Simulation summary

At the HSE06 + spin-orbit coupling level, cubic Pb3SnTe4 in Pm-3m, no. 221 shows an intrinsic carrier conc. (T = 300 K) of 4.1e+18 cm⁻³, an intrinsic carrier conc. (T = 600 K) of 9.2e+18 cm⁻³ and an intrinsic carrier conc. (T = 900 K) of 1.9e+19 cm⁻³. According to HSE06 + spin-orbit coupling, mobile holes (h⁺) in hexagonal Rb3Bi in P6_3/mmc, no. 194 has a thermoelectric power (TEP) at 600 K with doping of 1e+20 per cubic centimetre of 3 μV K⁻¹. According to r2SCAN+rVV10 with HSE06 band edges, rhombohedral BaTiO3(11-20)/NbBO4(100) has a valence-band offset (film minus the substrate) of -0.10 eV and a conduction-band offset (film minus the substrate) of -0.74 eV. At the r2SCAN with HSE06 band edges level, Hf_Zr in triclinic Hf7ZrO16 in P1, no. 1 (at the allowed chemical potentials that minimize its formation energy) (remark: further charges may be stable) shows a formation energy ΔE_f with the Fermi level at the center of the bandgap of 0.01 eV. According to GW (G0W0@r2SCAN), AgSc(SeO4)2 in C2/m has a theoretical band gap E_g of 5.35 eV. At the r2SCAN + spin-orbit coupling level, electrons in C2H3KN8O2 in P-1 shows a maximum power factor divided by relaxation time at 900 K of 8.5 ×10¹⁰ W/(m K² s). According to r2SCAN + spin-orbit coupling, tetragonal CaMn2As2 in I4/mmm, no. 139 has an orbital magnetic moment of manganese with spins along c of 0.018 Bohr magnetons and a m_orb(Mn) for M ∥ a of 0.015 Bohr magnetons. According to r2SCAN+rVV10, R-3 MgPdF6(01-12) on P3121 AlPO4(10-10) has a work of separation of 0.57 J/m².